Formula; Symmetry; Case; Functional; Remark; Result
monoclinic AuAsP₂Se₇; C2; -; SevenNet-l3i5+D3(BJ) (machine-learned potential); -; E_form 0.04 eV per atom
orthorhombic La₂Co₃Cu₃; Pmmm; (001) in-plane biaxial strain of +2.4%; LDA; doubtful; "density of states within about 0.2 eV of the Fermi energy 0.685 states/eV per atom; mean in-plane normal stress in the tension-positive convention 3.083 GPa"
monoclinic CuZn₃O₄; C2/m; (001) in-plane biaxial strain of -0.5%; PBE; -; magnetic moment per atom 0.12 μB/atom
hexagonal La₂AlAs₃; P-6m2; under 1.5 GPa pressure; PBEsol; -; ΔV/V0 -2.130 %